Relaxed structures from a DFT study of Ru substituting for Al at the coincidence interface of Al-terminated θ-CuAl2(001) with two sheets of graphene

They can include metastable forms and reference structures, such as a clean host or a free molecule. Learned potentials proposed many of the starting structures, and made any amorphous part.

A periodic cell (Al63Cu32Ru), relaxed in r2SCAN+rVV10:
96
Lattice="11.9776 0 0 0 11.9776 0 0 0 9.5793" pbc="T T T"
Al 1.983 1.026 0
Al 5.081 2.026 0.001
Ru 0.765 3.742 0.011
Al 3.938 5.013 0
Al 2.019 6.936 0.001
Al 11.018 8.07 -0.001
Al 9.937 11.025 -0.001
Cu 3.069 2.958 1.193
Cu 8.975 2.985 1.202
Cu 5.995 5.989 1.196
Cu 11.946 6.053 1.192
Cu 2.996 8.988 1.195
Cu 8.972 8.981 1.196
Cu 5.992 11.964 1.194
Cu 11.97 11.967 1.202
Al 1.947 4.935 2.214
Al 0.993 2.087 2.344
Al 11.077 3.98 2.344
Al 3.963 0.949 2.394
Al 9.924 0.939 2.392
Al 6.952 2.04 2.399
Al 5.046 3.952 2.397
Al 8.034 5.035 2.39
Al 3.891 6.883 2.389
Al 9.939 6.952 2.398
Al 0.958 8.036 2.4
Al 6.938 8.029 2.4
Al 5.038 9.935 2.395
Al 11.027 9.946 2.399
Al 2.04 11.028 2.391
Al 8.028 11.017 2.391
Cu 0.018 0.045 3.586
Cu 5.996 0.003 3.589
Cu 3.019 3.004 3.593
Cu 9.03 3.014 3.587
Cu 0.016 6.004 3.594
Cu 5.981 5.991 3.589
Cu 3 8.973 3.588
Cu 8.991 8.985 3.591
Al 2.069 0.971 4.786
Al 8.044 0.967 4.784
Al 5.058 2.049 4.786
Al 11.072 2.088 4.784
Al 1.033 4.021 4.794
Al 6.966 3.956 4.786
Al 3.946 5.043 4.786
Al 9.959 5.063 4.789
Al 2.051 6.937 4.788
Al 8.021 6.95 4.793
Al 5.044 8.034 4.789
Al 11.039 8.043 4.788
Al 6.951 9.941 4.785
Al 0.963 9.96 4.786
Al 3.955 11.014 4.787
Al 9.951 11.038 4.785
Cu 0.02 0.045 5.985
Cu 5.997 0.001 5.981
Cu 3.016 3.004 5.986
Cu 9.028 3.014 5.985
Cu 0.017 6.005 5.989
Cu 5.979 5.989 5.987
Cu 2.999 8.973 5.987
Cu 8.991 8.986 5.984
Al 3.961 0.945 7.178
Al 9.928 0.946 7.178
Al 6.952 2.041 7.17
Al 0.984 2.091 7.231
Al 5.044 3.953 7.179
Al 11.074 3.981 7.235
Al 8.03 5.035 7.186
Al 3.892 6.885 7.189
Al 9.936 6.951 7.181
Al 0.961 8.035 7.182
Al 6.941 8.024 7.179
Al 5.04 9.931 7.176
Al 11.03 9.944 7.173
Al 2.041 11.026 7.181
Al 8.031 11.022 7.18
Al 1.944 4.933 7.371
Cu 3.067 2.955 8.386
Cu 8.973 2.986 8.369
Cu 5.991 5.988 8.382
Cu 11.943 6.055 8.388
Cu 2.998 8.988 8.381
Cu 8.976 8.983 8.378
Cu 5.993 11.966 8.377
Cu 11.969 11.968 8.368
Al 8.032 0.953 9.577
Al 11.005 2.022 9.577
Al 6.955 3.949 9.577
Al 10.006 4.979 9.575
Al 8.048 6.924 9.572
Al 5.034 8.022 9.576
Al 6.939 9.932 9.575
Al 0.957 9.952 9.575
Al 3.932 11.048 9.575

A periodic cell (Al59C80Cu30Ru), relaxed in r2SCAN+rVV10 with the first 58 atoms held:
170
Lattice="5.9905 5.9905 0 -11.981 5.9905 0 -0.4196 -0.4196 19.7198" pbc="T T T"
C -1.664 1.918 14.944
C -3.055 2.309 14.935
C 0.729 2.502 14.941
C -0.66 2.914 14.92
C -5.859 3.106 14.927
C -7.25 3.51 14.918
C -1.061 4.307 14.917
C -2.451 4.716 14.936
C -7.655 4.902 14.927
C -9.041 5.315 14.938
C -0.06 5.302 14.94
C -5.254 5.507 14.93
C 3.722 5.499 14.941
C 2.335 5.91 14.925
C -2.864 6.102 14.932
C -4.254 6.506 14.918
C -9.45 6.704 14.92
C -10.842 7.105 14.925
C 1.934 7.302 14.92
C -8.452 7.706 14.935
C 0.545 7.71 14.938
C -4.659 7.897 14.932
C -6.044 8.309 14.936
C -2.257 8.504 14.942
C -8.843 9.097 14.944
C -6.454 9.7 14.917
C -7.846 10.1 14.92
C -5.459 10.701 14.94
C -1.261 0.516 14.996
C 1.737 3.51 14.996
C -3.456 3.708 14.985
C -4.858 4.113 14.963
C 1.332 4.911 14.953
C -6.648 5.902 14.963
C -11.84 6.102 14.953
C -0.46 6.701 14.998
C -1.862 7.109 14.981
C -7.053 7.305 14.985
C -3.652 8.898 14.981
C -4.059 10.301 14.998
Cu -1.098 0.675 17.244
Cu 1.895 3.673 17.244
Cu -3.961 3.789 17.232
Cu -6.971 6.799 17.232
Cu -0.973 6.787 17.231
Cu -3.974 9.788 17.231
Al -3.086 1.701 18.49
Al -6.033 2.825 18.484
Al -0.11 2.755 18.494
Al -7.935 4.728 18.484
Al -1.942 4.727 18.487
Al 3.975 4.66 18.494
Al -10.982 5.792 18.486
Al -4.933 5.828 18.483
Al 1.022 5.769 18.486
Al -9.06 7.675 18.49
Al -3.03 7.73 18.478
Al -6.034 8.819 18.487
Al 1.429 2.12 1.127
Al -1.543 3.21 1.108
Al -5.633 5.129 1.085
Al 0.354 5.114 1.116
Al -8.636 6.235 1.08
Al -2.64 6.23 1.09
Al 3.34 6.195 1.126
Al -4.532 8.123 1.091
Al 1.469 8.114 1.079
Al -7.552 9.218 1.108
Al -1.533 9.228 1.087
Al -5.647 11.113 1.115
Cu -0.606 1.171 2.328
Cu -3.581 4.169 2.276
Cu 2.392 4.164 2.328
Cu -6.594 7.178 2.276
Cu -0.585 7.175 2.26
Cu -3.585 10.174 2.261
Al -5.608 3.232 3.443
Al -7.525 5.149 3.446
Al -1.527 5.119 3.438
Al -2.641 8.119 3.436
Al -5.641 9.231 3.434
Al -2.627 2.131 3.488
Al 0.387 3.185 3.541
Al 4.405 5.152 3.538
Al -10.55 6.218 3.483
Al -4.564 6.197 3.461
Al 1.45 6.198 3.484
Al -8.63 8.136 3.494
Cu -0.578 7.199 4.631
Cu -3.559 10.181 4.634
Cu -3.576 4.176 4.671
Cu -6.587 7.182 4.67
Cu -0.602 1.174 4.751
Cu 2.397 4.167 4.753
Al -2.61 6.232 5.7
Al -4.535 8.147 5.693
Al -1.391 9.362 5.728
Al -4.496 2.135 5.779
Al 0.329 5.145 5.83
Al -8.625 6.259 5.785
Al -5.62 11.083 5.828
Al -1.566 3.218 5.875
Al -7.548 9.189 5.88
Al 1.397 2.145 5.974
Al 3.364 6.16 5.974
Al -5.411 5.353 6.068
Cu -0.604 7.26 7.031
Cu -3.504 10.127 7.037
Cu -3.537 4.227 7.169
Cu -6.55 7.217 7.167
Cu -0.627 1.18 7.259
Cu 2.398 4.142 7.263
Ru -3.839 6.935 7.699
Al -2.818 2.058 8.112
Al -5.572 3.275 8.082
Al 0.089 3.49 8.101
Al 4.701 4.868 8.104
Al -7.496 5.183 8.085
Al -8.71 7.945 8.115
Al -10.558 6.07 8.172
Al 1.31 6.188 8.176
Al -1.721 5.452 8.281
Al -5.34 9.034 8.277
Al -2.185 8.557 8.4
C -1.187 0.593 11.629
C -2.579 0.995 11.624
C -0.184 1.596 11.626
C -2.984 2.389 11.614
C -4.378 2.793 11.618
C -0.588 2.988 11.621
C -1.981 3.392 11.614
C -7.177 3.588 11.649
C 1.809 3.588 11.628
C -8.57 3.992 11.647
C 0.416 3.992 11.629
C -4.782 4.187 11.618
C -6.174 4.591 11.633
C 2.812 4.59 11.626
C -2.386 4.785 11.613
C -3.779 5.19 11.611
C -8.974 5.385 11.631
C 0.012 5.384 11.634
C -10.368 5.79 11.627
C -1.381 5.789 11.628
C -6.578 5.983 11.618
C 2.409 5.982 11.627
C -7.971 6.387 11.618
C 1.016 6.387 11.628
C -4.183 6.582 11.617
C -5.575 6.986 11.611
C -10.773 7.184 11.626
C -1.786 7.182 11.647
C -3.179 7.586 11.641
C -8.376 7.781 11.613
C 0.611 7.781 11.631
C -9.77 8.186 11.624
C -0.782 8.185 11.647
C -5.98 8.379 11.613
C -7.373 8.784 11.614
C -3.583 8.978 11.647
C -4.976 9.383 11.628
C -7.776 10.177 11.622
C -5.381 10.777 11.633
C -6.773 11.181 11.629
Cu -1.041 0.733 19.631
Cu 1.954 3.729 19.631
Cu -3.997 3.766 19.6
Cu -6.996 6.765 19.601
Cu -1.004 6.758 19.597
Cu -4 9.756 19.596

A periodic cell (Al59C80Cu30Ru), relaxed in r2SCAN+rVV10 with the first 58 atoms held:
170
Lattice="5.9905 5.9905 0 -11.981 5.9905 0 -0.4196 -0.4196 19.7198" pbc="T T T"
C -1.664 1.918 14.944
C -3.055 2.309 14.935
C 0.729 2.502 14.941
C -0.66 2.914 14.92
C -5.859 3.106 14.927
C -7.25 3.51 14.918
C -1.061 4.307 14.917
C -2.451 4.716 14.936
C -7.655 4.902 14.927
C -9.041 5.315 14.938
C -0.06 5.302 14.94
C -5.254 5.507 14.93
C 3.722 5.499 14.941
C 2.335 5.91 14.925
C -2.864 6.102 14.932
C -4.254 6.506 14.918
C -9.45 6.704 14.92
C -10.842 7.105 14.925
C 1.934 7.302 14.92
C -8.452 7.706 14.935
C 0.545 7.71 14.938
C -4.659 7.897 14.932
C -6.044 8.309 14.936
C -2.257 8.504 14.942
C -8.843 9.097 14.944
C -6.454 9.7 14.917
C -7.846 10.1 14.92
C -5.459 10.701 14.94
C -1.261 0.516 14.996
C 1.737 3.51 14.996
C -3.456 3.708 14.985
C -4.858 4.113 14.963
C 1.332 4.911 14.953
C -6.648 5.902 14.963
C -11.84 6.102 14.953
C -0.46 6.701 14.998
C -1.862 7.109 14.981
C -7.053 7.305 14.985
C -3.652 8.898 14.981
C -4.059 10.301 14.998
Cu -1.098 0.675 17.244
Cu 1.895 3.673 17.244
Cu -3.961 3.789 17.232
Cu -6.971 6.799 17.232
Cu -0.973 6.787 17.231
Cu -3.974 9.788 17.231
Al -3.086 1.701 18.49
Al -6.033 2.825 18.484
Al -0.11 2.755 18.494
Al -7.935 4.728 18.484
Al -1.942 4.727 18.487
Al 3.975 4.66 18.494
Al -10.982 5.792 18.486
Al -4.933 5.828 18.483
Al 1.022 5.769 18.486
Al -9.06 7.675 18.49
Al -3.03 7.73 18.478
Al -6.034 8.819 18.487
Al 1.424 2.119 1.126
Al -1.542 3.208 1.107
Al -5.63 5.13 1.069
Al 0.35 5.115 1.117
Al -8.637 6.238 1.079
Al -2.632 6.232 1.091
Al 3.335 6.195 1.127
Al -4.526 8.126 1.091
Al 1.468 8.117 1.08
Al -7.556 9.219 1.107
Al -1.53 9.23 1.102
Al -5.647 11.11 1.116
Cu -0.61 1.167 2.326
Cu -3.59 4.175 2.259
Cu 2.385 4.161 2.327
Cu -6.587 7.171 2.257
Cu -0.578 7.168 2.278
Cu -3.594 10.18 2.277
Al -5.64 3.204 3.447
Al -7.561 5.123 3.443
Al -1.537 5.112 3.434
Al -4.537 6.224 3.436
Al -5.652 9.225 3.438
Al -2.63 2.13 3.482
Al 0.377 3.181 3.537
Al 4.395 5.149 3.54
Al -10.554 6.216 3.487
Al 1.446 6.196 3.495
Al -8.634 8.134 3.481
Al -2.614 8.146 3.46
Cu -3.619 4.16 4.633
Cu -6.603 7.144 4.629
Cu -0.599 1.173 4.75
Cu -0.594 7.159 4.669
Cu -3.605 10.164 4.67
Cu 2.389 4.172 4.752
Al -5.787 4.982 5.723
Al -2.646 6.193 5.695
Al -4.57 8.105 5.702
Al -4.546 2.088 5.787
Al -1.562 3.252 5.828
Al -8.68 6.214 5.778
Al -7.518 9.196 5.826
Al 0.362 5.151 5.881
Al -5.617 11.116 5.872
Al 1.425 2.181 5.973
Al 3.395 6.195 5.975
Al -1.761 8.997 6.06
Cu -3.672 4.208 7.037
Cu -6.588 7.086 7.026
Cu -0.629 7.131 7.165
Cu -3.64 10.112 7.166
Cu -0.569 1.177 7.257
Cu 2.401 4.202 7.261
Ru -3.321 7.422 7.699
Al -5.677 3.179 8.081
Al 0.096 3.478 8.104
Al 4.712 4.852 8.099
Al -7.598 5.084 8.082
Al -10.368 6.278 8.113
Al 1.517 6.382 8.118
Al -2.625 2.264 8.165
Al -8.508 8.14 8.166
Al -1.834 5.31 8.275
Al -5.452 8.886 8.281
Al -4.983 5.802 8.382
C -1.214 0.526 11.627
C -0.211 1.529 11.625
C -3.011 2.322 11.627
C -4.405 2.727 11.63
C -0.615 2.922 11.624
C -2.007 3.326 11.626
C -7.205 3.521 11.631
C 1.781 3.521 11.627
C 0.388 3.926 11.621
C -4.809 4.12 11.645
C -6.202 4.524 11.65
C 2.785 4.524 11.625
C -2.413 4.719 11.622
C -3.805 5.123 11.638
C -9.001 5.318 11.618
C -0.015 5.318 11.615
C -10.395 5.723 11.612
C -1.409 5.723 11.61
C -6.606 5.916 11.646
C 2.382 5.916 11.621
C -7.999 6.321 11.63
C 0.988 6.321 11.612
C -4.209 6.517 11.633
C -5.602 6.92 11.638
C 3.384 6.919 11.627
C -10.8 7.117 11.621
C -1.813 7.117 11.614
C -3.205 7.521 11.619
C -8.404 7.715 11.628
C 0.583 7.715 11.619
C -9.797 8.12 11.628
C -0.81 8.12 11.619
C -6.007 8.313 11.623
C -7.4 8.718 11.628
C -3.609 8.912 11.614
C -5.002 9.317 11.611
C -2.606 9.915 11.618
C -7.804 10.111 11.626
C -5.408 10.711 11.615
C -6.8 11.114 11.621
Cu -1.04 0.729 19.63
Cu 1.948 3.731 19.631
Cu -3.993 3.766 19.592
Cu -6.995 6.769 19.593
Cu -1.003 6.763 19.605
Cu -3.997 9.756 19.604

A periodic cell (Al59C80Cu30Ru), relaxed in r2SCAN+rVV10 with the first 58 atoms held:
170
Lattice="5.9905 5.9905 0 -11.981 5.9905 0 -0.4196 -0.4196 19.7198" pbc="T T T"
C -1.664 1.918 14.944
C -3.055 2.309 14.935
C 0.729 2.502 14.941
C -0.66 2.914 14.92
C -5.859 3.106 14.927
C -7.25 3.51 14.918
C -1.061 4.307 14.917
C -2.451 4.716 14.936
C -7.655 4.902 14.927
C -9.041 5.315 14.938
C -0.06 5.302 14.94
C -5.254 5.507 14.93
C 3.722 5.499 14.941
C 2.335 5.91 14.925
C -2.864 6.102 14.932
C -4.254 6.506 14.918
C -9.45 6.704 14.92
C -10.842 7.105 14.925
C 1.934 7.302 14.92
C -8.452 7.706 14.935
C 0.545 7.71 14.938
C -4.659 7.897 14.932
C -6.044 8.309 14.936
C -2.257 8.504 14.942
C -8.843 9.097 14.944
C -6.454 9.7 14.917
C -7.846 10.1 14.92
C -5.459 10.701 14.94
C -1.261 0.516 14.996
C 1.737 3.51 14.996
C -3.456 3.708 14.985
C -4.858 4.113 14.963
C 1.332 4.911 14.953
C -6.648 5.902 14.963
C -11.84 6.102 14.953
C -0.46 6.701 14.998
C -1.862 7.109 14.981
C -7.053 7.305 14.985
C -3.652 8.898 14.981
C -4.059 10.301 14.998
Cu -1.098 0.675 17.244
Cu 1.895 3.673 17.244
Cu -3.961 3.789 17.232
Cu -6.971 6.799 17.232
Cu -0.973 6.787 17.231
Cu -3.974 9.788 17.231
Al -3.086 1.701 18.49
Al -6.033 2.825 18.484
Al -0.11 2.755 18.494
Al -7.935 4.728 18.484
Al -1.942 4.727 18.487
Al 3.975 4.66 18.494
Al -10.982 5.792 18.486
Al -4.933 5.828 18.483
Al 1.022 5.769 18.486
Al -9.06 7.675 18.49
Al -3.03 7.73 18.478
Al -6.034 8.819 18.487
Al 1.43 2.111 1.1
Al -1.559 3.227 1.106
Al -5.621 5.132 1.096
Al 0.333 5.134 1.115
Al -8.636 6.232 1.087
Al -2.627 6.223 1.113
Al 3.315 6.217 1.085
Al -4.522 8.119 1.079
Al 1.448 8.139 1.119
Al -7.546 9.221 1.077
Al -1.532 9.225 1.113
Al -5.65 11.104 1.102
Cu -0.627 1.182 2.283
Cu -3.589 4.188 2.315
Cu 2.386 4.175 2.267
Cu -6.583 7.185 2.253
Cu -0.595 7.183 2.318
Cu -3.586 10.169 2.275
Al 0.331 3.242 3.437
Al -7.525 5.132 3.436
Al -8.643 8.125 3.438
Al -5.615 9.233 3.437
Al -2.65 2.158 3.493
Al -5.6 3.205 3.525
Al -1.58 5.171 3.526
Al 4.436 5.15 3.454
Al -10.568 6.206 3.464
Al -4.544 6.214 3.472
Al 1.426 6.225 3.482
Al -2.629 8.135 3.479
Cu 2.416 4.198 4.641
Cu -6.577 7.21 4.622
Cu -0.614 1.199 4.675
Cu -3.595 4.184 4.738
Cu -0.607 7.184 4.739
Cu -3.584 10.183 4.668
Al 1.436 2.171 5.693
Al -8.615 6.257 5.701
Al -7.39 9.373 5.724
Al 0.358 5.11 5.83
Al -5.666 5.158 5.812
Al 3.341 6.263 5.796
Al -4.503 8.145 5.769
Al -1.568 3.211 5.885
Al -2.638 6.182 5.949
Al -1.574 9.228 5.861
Al -4.599 2.158 5.959
Al -5.426 11.352 6.067
Cu -6.583 7.274 7.012
Cu 2.476 4.142 7.055
Cu -0.587 1.233 7.172
Cu -3.61 4.158 7.239
Cu -0.641 7.194 7.24
Cu -3.542 10.238 7.166
Ru -9.867 6.952 7.697
Al -2.749 1.974 8.11
Al -5.92 3.517 8.08
Al -1.332 4.916 8.099
Al 4.501 5.166 8.079
Al -2.829 8.058 8.092
Al -5.56 9.256 8.094
Al 1.397 6.09 8.174
Al -4.688 6.196 8.161
Al 0.599 3.081 8.251
Al -7.729 5.494 8.272
Al -8.175 8.543 8.391
C -1.206 0.419 11.626
C -0.202 1.422 11.623
C -3.003 2.216 11.617
C -4.397 2.621 11.622
C -0.607 2.815 11.626
C -1.999 3.219 11.618
C -7.196 3.414 11.637
C 1.79 3.414 11.646
C 0.397 3.819 11.636
C -4.8 4.013 11.634
C -6.193 4.417 11.646
C 2.793 4.418 11.643
C -2.404 4.612 11.62
C -3.796 5.016 11.63
C -8.994 5.211 11.626
C -0.008 5.212 11.632
C -10.387 5.616 11.616
C -1.4 5.616 11.623
C -6.597 5.81 11.646
C 2.39 5.811 11.633
C -7.99 6.214 11.642
C 0.996 6.215 11.625
C -4.2 6.409 11.635
C -5.593 6.813 11.638
C 3.392 6.813 11.628
C -10.791 7.008 11.625
C -1.805 7.009 11.63
C -3.197 7.413 11.635
C 0.591 7.609 11.623
C -9.788 8.011 11.645
C -0.801 8.013 11.63
C -5.997 8.206 11.631
C -7.391 8.611 11.639
C -3.601 8.805 11.627
C -4.995 9.21 11.618
C -2.598 9.808 11.629
C -7.796 10.005 11.639
C -5.399 10.604 11.616
C -6.792 11.008 11.627
C -8.396 7.607 11.65
Cu -1.044 0.734 19.613
Cu 1.944 3.731 19.604
Cu -3.997 3.767 19.616
Cu -6.995 6.761 19.592
Cu -1.006 6.768 19.62
Cu -3.998 9.756 19.602

A periodic cell (Al60C80Cu30), relaxed in r2SCAN+rVV10 with the first 58 atoms held:
170
Lattice="5.9905 5.9905 0 -11.981 5.9905 0 -0.4196 -0.4196 19.7198" pbc="T T T"
C -1.664 1.918 14.944
C -3.055 2.309 14.935
C 0.729 2.502 14.941
C -0.66 2.914 14.92
C -5.859 3.106 14.927
C -7.25 3.51 14.918
C -1.061 4.307 14.917
C -2.451 4.716 14.936
C -7.655 4.902 14.927
C -9.041 5.315 14.938
C -0.06 5.302 14.94
C -5.254 5.507 14.93
C 3.722 5.499 14.941
C 2.335 5.91 14.925
C -2.864 6.102 14.932
C -4.254 6.506 14.918
C -9.45 6.704 14.92
C -10.842 7.105 14.925
C 1.934 7.302 14.92
C -8.452 7.706 14.935
C 0.545 7.71 14.938
C -4.659 7.897 14.932
C -6.044 8.309 14.936
C -2.257 8.504 14.942
C -8.843 9.097 14.944
C -6.454 9.7 14.917
C -7.846 10.1 14.92
C -5.459 10.701 14.94
C -1.261 0.516 14.996
C 1.737 3.51 14.996
C -3.456 3.708 14.985
C -4.858 4.113 14.963
C 1.332 4.911 14.953
C -6.648 5.902 14.963
C -11.84 6.102 14.953
C -0.46 6.701 14.998
C -1.862 7.109 14.981
C -7.053 7.305 14.985
C -3.652 8.898 14.981
C -4.059 10.301 14.998
Cu -1.098 0.675 17.244
Cu 1.895 3.673 17.244
Cu -3.961 3.789 17.232
Cu -6.971 6.799 17.232
Cu -0.973 6.787 17.231
Cu -3.974 9.788 17.231
Al -3.086 1.701 18.49
Al -6.033 2.825 18.484
Al -0.11 2.755 18.494
Al -7.935 4.728 18.484
Al -1.942 4.727 18.487
Al 3.975 4.66 18.494
Al -10.982 5.792 18.486
Al -4.933 5.828 18.483
Al 1.022 5.769 18.486
Al -9.06 7.675 18.49
Al -3.03 7.73 18.478
Al -6.034 8.819 18.487
Al 1.435 2.108 1.109
Al -1.548 3.215 1.1
Al -5.63 5.133 1.088
Al 0.339 5.121 1.109
Al -8.629 6.225 1.1
Al -2.637 6.228 1.102
Al 3.326 6.205 1.108
Al -4.531 8.123 1.1
Al 1.456 8.124 1.103
Al -7.544 9.211 1.099
Al -1.534 9.224 1.109
Al -5.643 11.103 1.107
Cu -0.61 1.167 2.294
Cu -3.59 4.177 2.287
Cu 2.386 4.162 2.294
Cu -6.583 7.171 2.284
Cu -0.593 7.171 2.293
Cu -3.589 10.168 2.291
Al -2.634 2.14 3.474
Al -5.622 3.208 3.479
Al 0.357 3.201 3.482
Al -7.55 5.138 3.475
Al -1.561 5.141 3.48
Al 4.42 5.13 3.481
Al -10.552 6.2 3.476
Al -4.555 6.205 3.47
Al 1.43 6.201 3.479
Al -8.622 8.129 3.472
Al -2.627 8.134 3.475
Al -5.622 9.2 3.474
Cu -0.6 1.171 4.689
Cu -3.593 4.172 4.683
Cu 2.39 4.171 4.689
Cu -6.59 7.169 4.678
Cu -0.6 7.169 4.693
Cu -3.592 10.161 4.688
Al -4.541 2.124 5.849
Al 1.449 2.123 5.846
Al -1.542 3.222 5.839
Al -5.649 5.116 5.832
Al -8.639 6.22 5.84
Al -2.651 6.217 5.849
Al 3.342 6.22 5.848
Al -4.543 8.11 5.84
Al -7.536 9.217 5.836
Al -5.644 11.105 5.847
Al 0.341 5.12 5.85
Al -1.546 9.213 5.852
Cu -0.593 1.171 7.139
Cu -3.597 4.168 7.133
Cu 2.393 4.176 7.138
Cu -6.596 7.167 7.125
Cu -0.605 7.167 7.149
Cu -3.596 10.158 7.139
Al -2.66 2.105 8.101
Al 0.324 3.245 8.1
Al -5.678 3.26 8.096
Al -7.517 5.101 8.1
Al -1.518 5.082 8.095
Al 4.474 5.086 8.097
Al -10.488 6.25 8.093
Al -4.542 6.223 8.102
Al 1.486 6.261 8.095
Al -8.659 8.101 8.099
Al -2.704 8.065 8.091
Al -5.669 9.231 8.097
C -0.213 1.471 11.614
C -1.606 1.875 11.618
C 0.79 2.474 11.616
C -4.406 2.669 11.62
C -5.799 3.074 11.616
C -2.01 3.269 11.62
C -3.403 3.673 11.619
C 0.386 3.868 11.62
C -1.007 4.272 11.624
C -6.203 4.467 11.621
C 2.781 4.466 11.613
C -7.596 4.871 11.616
C 1.389 4.87 11.616
C -3.807 5.065 11.617
C -5.2 5.469 11.617
C 3.785 5.47 11.615
C -10.396 5.665 11.614
C -1.411 5.664 11.617
C -11.79 6.069 11.614
C -2.804 6.069 11.619
C -8.001 6.264 11.618
C 0.985 6.264 11.617
C -9.393 6.669 11.621
C -0.408 6.669 11.616
C -5.605 6.863 11.616
C 3.381 6.863 11.621
C -6.997 7.268 11.617
C 1.989 7.267 11.623
C -3.209 7.461 11.62
C -4.601 7.866 11.619
C -9.798 8.06 11.62
C -0.812 8.06 11.614
C -2.205 8.465 11.613
C -7.401 8.66 11.617
C -8.795 9.064 11.615
C -5.005 9.259 11.615
C -6.398 9.663 11.62
C -2.61 9.858 11.613
C -4.001 10.262 11.614
C -6.802 11.056 11.618
Cu -1.042 0.731 19.618
Cu 1.95 3.729 19.619
Cu -3.998 3.765 19.608
Cu -6.995 6.763 19.605
Cu -1.006 6.763 19.612
Cu -3.997 9.754 19.611

A periodic cell (Al59C80Cu30Ru), relaxed in r2SCAN+rVV10 with the first 58 atoms held:
170
Lattice="5.9905 5.9905 0 -11.981 5.9905 0 -0.4196 -0.4196 19.7198" pbc="T T T"
C -1.664 1.918 14.944
C -3.055 2.309 14.935
C 0.729 2.502 14.941
C -0.66 2.914 14.92
C -5.859 3.106 14.927
C -7.25 3.51 14.918
C -1.061 4.307 14.917
C -2.451 4.716 14.936
C -7.655 4.902 14.927
C -9.041 5.315 14.938
C -0.06 5.302 14.94
C -5.254 5.507 14.93
C 3.722 5.499 14.941
C 2.335 5.91 14.925
C -2.864 6.102 14.932
C -4.254 6.506 14.918
C -9.45 6.704 14.92
C -10.842 7.105 14.925
C 1.934 7.302 14.92
C -8.452 7.706 14.935
C 0.545 7.71 14.938
C -4.659 7.897 14.932
C -6.044 8.309 14.936
C -2.257 8.504 14.942
C -8.843 9.097 14.944
C -6.454 9.7 14.917
C -7.846 10.1 14.92
C -5.459 10.701 14.94
C -1.261 0.516 14.996
C 1.737 3.51 14.996
C -3.456 3.708 14.985
C -4.858 4.113 14.963
C 1.332 4.911 14.953
C -6.648 5.902 14.963
C -11.84 6.102 14.953
C -0.46 6.701 14.998
C -1.862 7.109 14.981
C -7.053 7.305 14.985
C -3.652 8.898 14.981
C -4.059 10.301 14.998
Cu -1.098 0.675 17.244
Cu 1.895 3.673 17.244
Cu -3.961 3.789 17.232
Cu -6.971 6.799 17.232
Cu -0.973 6.787 17.231
Cu -3.974 9.788 17.231
Al -3.086 1.701 18.49
Al -6.033 2.825 18.484
Al -0.11 2.755 18.494
Al -7.935 4.728 18.484
Al -1.942 4.727 18.487
Al 3.975 4.66 18.494
Al -10.982 5.792 18.486
Al -4.933 5.828 18.483
Al 1.022 5.769 18.486
Al -9.06 7.675 18.49
Al -3.03 7.73 18.478
Al -6.034 8.819 18.487
Al 1.437 2.115 1.099
Al -1.562 3.229 1.106
Al -5.624 5.134 1.098
Al 0.334 5.135 1.117
Al -8.627 6.237 1.087
Al -2.632 6.225 1.115
Al 3.315 6.223 1.085
Al -4.522 8.123 1.08
Al 1.443 8.141 1.119
Al -7.543 9.224 1.092
Al -1.531 9.223 1.112
Al -5.647 11.108 1.088
Cu -0.62 1.176 2.267
Cu -3.594 4.188 2.316
Cu 2.378 4.184 2.282
Cu -6.575 7.179 2.273
Cu -0.599 7.181 2.32
Cu -3.593 10.177 2.259
Al 0.321 3.237 3.441
Al -7.533 5.129 3.433
Al -10.539 6.235 3.439
Al -5.648 9.209 3.441
Al -2.65 2.161 3.485
Al -5.609 3.205 3.524
Al 4.404 5.125 3.455
Al -1.59 5.172 3.532
Al -4.549 6.216 3.485
Al 1.425 6.23 3.486
Al -2.631 8.136 3.475
Al -8.615 8.156 3.462
Cu -0.625 1.161 4.64
Cu -3.626 10.167 4.63
Cu -3.602 4.194 4.74
Cu 2.37 4.189 4.673
Cu -6.593 7.176 4.665
Cu -0.601 7.187 4.741
Al 1.405 2.135 5.7
Al -8.649 6.218 5.692
Al -5.794 10.986 5.73
Al -1.533 3.222 5.831
Al 3.297 6.227 5.793
Al -4.56 8.1 5.781
Al -1.568 9.265 5.819
Al 0.363 5.149 5.881
Al -5.636 5.171 5.866
Al -4.565 2.2 5.962
Al -2.607 6.223 5.955
Al -7.762 9.015 6.061
Cu -0.6 1.111 7.048
Cu -3.68 10.214 7.028
Cu -3.605 4.227 7.243
Cu 2.347 4.154 7.172
Cu -6.63 7.149 7.159
Cu -0.579 7.196 7.241
Ru -9.334 7.452 7.694
Al -5.907 3.508 8.088
Al -1.321 4.906 8.098
Al 4.402 5.071 8.082
Al 1.601 6.314 8.115
Al -4.478 6.403 8.102
Al -5.657 9.164 8.099
Al -2.531 2.186 8.171
Al -2.629 8.277 8.153
Al 0.501 2.956 8.251
Al -7.847 5.34 8.268
Al -10.969 5.809 8.393
C -0.202 1.418 11.647
C -3.002 2.211 11.632
C -4.396 2.616 11.629
C -0.606 2.81 11.638
C -1.999 3.215 11.633
C -7.195 3.409 11.646
C 1.791 3.409 11.631
C 0.398 3.814 11.632
C -4.8 4.009 11.634
C -6.192 4.412 11.642
C 2.794 4.413 11.629
C -2.404 4.607 11.626
C -3.796 5.012 11.63
C -8.992 5.206 11.639
C -0.007 5.207 11.625
C -10.386 5.611 11.645
C -1.4 5.611 11.623
C -6.596 5.805 11.631
C 2.39 5.805 11.631
C -7.989 6.21 11.624
C 0.997 6.21 11.621
C -4.2 6.404 11.632
C -5.593 6.808 11.625
C 3.393 6.808 11.642
C -10.79 7.005 11.644
C -1.804 7.004 11.636
C -3.197 7.408 11.643
C -8.394 7.604 11.618
C 0.592 7.604 11.627
C -9.786 8.008 11.63
C -0.801 8.007 11.637
C -5.999 8.201 11.621
C -7.392 8.606 11.617
C -3.601 8.8 11.645
C -4.995 9.205 11.635
C -2.597 9.803 11.645
C -7.795 9.999 11.63
C -5.4 10.598 11.649
C -6.792 11.002 11.648
C -1.206 0.414 11.651
Cu -1.043 0.738 19.606
Cu 1.948 3.733 19.613
Cu -4.003 3.769 19.617
Cu -6.993 6.765 19.6
Cu -1.006 6.764 19.62
Cu -3.995 9.758 19.595
